PET-OMat-S (machine-learned potential) predicts that Pb2CdSeTe2 (I4mm) has a volume of 31.4 Å³ per atom.

PBEsol predicts that WZ InAs has an energy of formation of -0.19 eV per atom. When InAs (F-43m) is measured, the formation enthalpy is -58.6 kJ/mol (298 K).

rSCAN gives Co1 Ru3 (P-6m2) (remark: doubtful) a density of states within about 0.2 eV of the Fermi level of 1.222 states/eV per atom and a mean Fermi velocity of 3.952 10⁵ m/s.

PBE predicts that PtNi5 (Cmmm) (-2% uniaxial strain along [001]) has a density of states within about 0.2 eV of the Fermi level of 1.638 states/eV per atom, a spin polarisation near the Fermi level of -74.95 %, a largest spin moment on one atom of 0.685 μB, an energy relative to the unstrained cell of 2.405 meV/atom and a uniaxial stress, positive in tension of -3.010 GPa.

GFN1-xTB (tight binding) gives Al2 B1 In1 P4 (R3m) (remark: without LO-TO splitting) a top optical phonon of 657 cm⁻¹.

PBE gives La1 Lu1 O3 (P3m1) (uniaxial [0001] strain of +1.6%, laterally clamped) a longest distance from O to its first shell of neighbours of 3.146 Å.

MACE-MPA-0 (machine-learned potential) predicts that Cr1 Mo2 Sc1 (P2/m) ((100)-plane biaxial strain: +1%) has an energy relative to the unstrained cell of 2.099 meV/atom and a mean in-plane stress, positive in tension of 2.112 GPa.

r2SCAN predicts that SiGe (I-4m2) (+3% uniaxial strain along [110]) has a volume of 21.8 Å³ per atom.